DFT results

With DFT-r2SCAN, we obtain for an O atom (bonded to 4 Zn; 2.83 Å from the defect) at an O vacancy holding one H (charge -1; as H on metal; the missing O was bonded to 1 In and 3 Zn; nearest metals Zn at 1.5 Å, Zn at 1.8 Å, In at 2.0 Å, Zn at 2.5 Å and Zn at 3.1 Å) in amorphous In-Zn oxide (In:Zn = 1:3) (remark: not checked against measurements; a learned potential made the glass; it may ionize in a larger cell; metals trap two of the electrons, and in HSE06 such forms are almost never as stable as charge +1; without the cell's charged background, about 0.2 eV higher per unit of positive charge; with the core hole its sign may differ) an O 1s BE shift (initial state only) vs. mean O BE of the defect-free film of 0.02 eV and an initial-state O 1s core-level binding energy shift relative to the same atom in the defect-free structure of -0.08 eV.
With DFT-r2SCAN, we obtain for an O atom (bonded to 3 In; to 4 In without the defect; 3.84 Å from the defect) at interstitial H (charge -1; as H on metal; nearest metals In at 1.7 Å, Ga at 2.9 Å, In at 2.9 Å, Ga at 3.4 Å and Ga at 3.5 Å) in low-density amorphous structure of InGaZnO4 at 5.53 grams per cubic centimetre (remark: not checked against measurements; a learned potential made the glass; usually not the lowest form at this charge; includes a lasting rearrangement of the glass; without the cell's charged background, about 0.2 eV higher per unit of positive charge; with the core hole its sign may differ) an O 1s BE shift (initial state only) vs. mean O BE of the defect-free film of -0.51 eV and an initial-state O 1s core-level binding energy shift relative to the same atom in the defect-free structure of -0.05 eV.
Calculations on the model's only O atom bonded to three Hf in the amorphous SiO2 on the channel's lower face in a stack of HfO2/SiO2 on strained Si0.75Ge0.25(001) with the in-plane lattice constant of Si with PBEsol on HSE06 geometries (remark: atoms' shifts narrowly missed their lab check; one small model of the interface; the alloy is an ordered stand-in; includes this model's interface dipole) yield an initial-state O 1s binding-energy shift (relative to the mean line inside the amorphous SiO2 on the channel's upper face) of 0.03 eV.
With DFT-r2SCAN, we obtain for an O atom (bonded to 3 In; to 3 In and 1 Ga without the defect; 2.72 Å from the defect) at an O vacancy holding one H (charge +1; as H on metal; the missing O was bonded to 1 In and 2 Ga; nearest metals Ga at 1.8 Å, In at 2.3 Å, Ga at 2.7 Å, In at 3.6 Å and In at 3.6 Å) in non-crystalline In–Ga–Zn oxide with [In]:[Ga]:[Zn] = 4:1:1 (remark: not checked against measurements; a learned potential made the glass; without the cell's charged background, about 0.2 eV higher per unit of positive charge; with the core hole its sign may differ) an O 1s BE shift (initial state only) vs. mean O BE of the defect-free film of -0.15 eV and an initial-state O 1s core-level binding energy shift relative to the same atom in the defect-free structure of 0.10 eV.
Calculations on an O atom (bonded to 1 Ga and 2 Zn; to 1 Ga and 3 Zn without the defect; 3.10 Å from the defect) at interstitial H (charge +1; as a hydroxyl; nearest metals Zn at 2.5 Å, Zn at 2.5 Å, In at 2.7 Å, Ga at 2.9 Å and Zn at 3.0 Å) in non-crystalline In–Ga–Zn oxide with [In]:[Ga]:[Zn] = 1:3:6 with DFT-r2SCAN (remark: not checked against measurements; a learned potential made the glass; the structure isn't a minimum in HSE06; without the cell's charged background, about 0.2 eV higher per unit of positive charge; with the core hole its sign may differ) yield an O 1s BE shift (initial state only) vs. mean O BE of the defect-free film of 0.05 eV and an initial-state O 1s core-level binding energy shift relative to the same atom in the defect-free structure of -0.01 eV.
Calculations on an O atom (bonded to 1 In and 3 Zn; 3.26 Å from the defect) at an O vacancy holding one H (charge -1; as H on metal; the missing O was bonded to 1 In, 1 Ga and 1 Zn; nearest metals In at 1.7 Å, In at 2.0 Å, In at 2.3 Å, Zn at 2.3 Å and Zn at 3.7 Å) in non-crystalline In–Ga–Zn oxide with [In]:[Ga]:[Zn] = 5:1:6 with DFT-r2SCAN (remark: not checked against measurements; a learned potential made the glass; the structure isn't a minimum in HSE06; metals trap two of the electrons, and in HSE06 such forms are almost never as stable as charge +1; without the cell's charged background, about 0.2 eV higher per unit of positive charge; with the core hole its sign may differ) yield an O 1s BE shift (initial state only) vs. mean O BE of the defect-free film of 0.04 eV and an initial-state O 1s core-level binding energy shift relative to the same atom in the defect-free structure of -0.19 eV.
With DFT-r2SCAN, we obtain for an O atom (bonded to 2 In and 1 Ga; 3.27 Å from the defect) at interstitial H (charge +1; as a hydroxyl; nearest metals Ga at 2.5 Å, In at 2.6 Å, In at 2.6 Å, In at 2.9 Å and In at 2.9 Å) in amorphous InGaO_x (In/Ga = 1/2) (remark: not checked against measurements; a learned potential made the glass; includes a lasting rearrangement of the glass; without the cell's charged background, about 0.2 eV higher per unit of positive charge; with the core hole its sign may differ) an O 1s BE shift (initial state only) vs. mean O BE of the defect-free film of -0.40 eV and an initial-state O 1s core-level binding energy shift relative to the same atom in the defect-free structure of -0.02 eV.
Calculations on an O atom (bonded to 1 In and 2 Ga; 3.18 Å from the defect) at interstitial H (charge -1; as a hydroxyl; nearest metals Zn at 2.3 Å, Zn at 2.4 Å, Ga at 2.5 Å, In at 2.7 Å and In at 3.0 Å) in non-crystalline In–Ga–Zn oxide with [In]:[Ga]:[Zn] = 1:2:1 with DFT-r2SCAN (remark: not checked against measurements; a learned potential made the glass; metals trap two of the electrons, and in HSE06 such forms are almost never as stable as charge +1; without the cell's charged background, about 0.2 eV higher per unit of positive charge; with the core hole its sign may differ) yield an O 1s BE shift (initial state only) vs. mean O BE of the defect-free film of 0.09 eV and an initial-state O 1s core-level binding energy shift relative to the same atom in the defect-free structure of -0.04 eV.
Calculations on an O atom (bonded to 3 In and 1 Zn; 3.04 Å from the defect) at interstitial H (charge -1; as H on metal; nearest metals In at 1.9 Å, In at 2.0 Å, Ga at 2.6 Å, Ga at 3.1 Å and In at 3.1 Å) in non-crystalline In–Ga–Zn oxide with [In]:[Ga]:[Zn] = 2:2:1 with DFT-r2SCAN (remark: not checked against measurements; a learned potential made the glass; usually not the lowest form at this charge; without the cell's charged background, about 0.2 eV higher per unit of positive charge; with the core hole its sign may differ) yield an O 1s BE shift (initial state only) vs. mean O BE of the defect-free film of -0.08 eV and an initial-state O 1s core-level binding energy shift relative to the same atom in the defect-free structure of -0.11 eV.
Calculations on an O atom (neighbours Ga at 1.94 Å (which has 5 O), In at 2.07 Å (5 O), In at 2.09 Å (5 O); 2.44 Å from the defect) at interstitial H (charge -1; as H on metal; nearest metals In at 1.8 Å, In at 2.3 Å, In at 2.4 Å, Zn at 2.7 Å and In at 3.4 Å) in non-crystalline In–Ga–Zn oxide with [In]:[Ga]:[Zn] = 5:1:3 with DFT-r2SCAN (remark: not checked against measurements; a learned potential made the glass; usually not the lowest form at this charge; includes a lasting rearrangement of the glass; without the cell's charged background, about 0.2 eV higher per unit of positive charge; with the core hole its sign may differ) yield an O 1s BE shift (initial state only) vs. mean O BE of the defect-free film of -0.78 eV and an initial-state O 1s core-level binding energy shift relative to the same atom in the defect-free structure of -0.63 eV.
Calculations on an O atom (bonded to 1 In and 3 Zn; 3.27 Å from the defect) at an O vacancy (charge +2; the missing O was bonded to 4 Zn; nearest metals Zn at 2.1 Å, Zn at 2.5 Å, Zn at 2.6 Å, Zn at 2.7 Å and Zn at 3.7 Å) in amorphous InZnO_x (In/Zn = 1/5) with DFT-r2SCAN (remark: not checked against measurements; a learned potential made the glass; includes a lasting rearrangement of the glass; without the cell's charged background, about 0.2 eV higher per unit of positive charge; with the core hole its sign may differ) yield an O 1s BE shift (initial state only) vs. mean O BE of the defect-free film of 0.36 eV and an initial-state O 1s core-level binding energy shift relative to the same atom in the defect-free structure of 0.03 eV.
With DFT-r2SCAN, we obtain for an O atom (bonded to 2 In and 1 Ga; 3.51 Å from the defect) at an O vacancy holding one H (charge -1; as H on metal; the missing O was bonded to 1 In, 2 Ga and 1 Zn; nearest metals Ga at 1.3 Å, In at 1.7 Å, Zn at 2.7 Å, Ga at 3.1 Å and Zn at 3.3 Å) in non-crystalline In–Ga–Zn oxide with [In]:[Ga]:[Zn] = 2:1:3 (remark: not checked against measurements; a learned potential made the glass; metals trap two of the electrons, and in HSE06 such forms are almost never as stable as charge +1; without the cell's charged background, about 0.2 eV higher per unit of positive charge; with the core hole its sign may differ) an O 1s BE shift (initial state only) vs. mean O BE of the defect-free film of -0.33 eV and an initial-state O 1s core-level binding energy shift relative to the same atom in the defect-free structure of -0.46 eV.